DFT results

We ran r2SCAN+D3(BJ) on Pd3P2S8 in P-3m1 and found that its E_form is -0.4 eV per atom.
We ran LAK on MoAs2 in C2/m (remark: doubtful: it includes the strain energy of another functional's geometry) and found that its E_form is -0.1 eV per atom.